Simulation summary

[r2SCAN+D3(BJ)] HfZr3Se12 (Cm), +3% uniaxial strain along [010], other dimensions held: calculated band-gap energy = 0.84 eV
[r2SCAN] Cr₄SiN₃ (P6₃/mmc, #194) (remark: not the ground state): ρ_calc = 5.766 g/cm³, average nearest-neighbour interatomic distance = 2.100 Å, a-axis length = 2.900 Å, c lattice constant = 21.99 Å, average of the 12 shortest interatomic distances from the Si site = 2.716 Å
[MS-PBEl] Y₄As₃Bi (Cmmm, #65) (remark: doubtful: it includes the strain energy of another functional's geometry): enthalpy of formation = -1.44 eV per atom
[SCAN+rVV10] Sn₃S₄Te₂ (P3m1, #156), (0001)-plane biaxial strain: +1%: cell volume per atom = 26.3 A^3/atom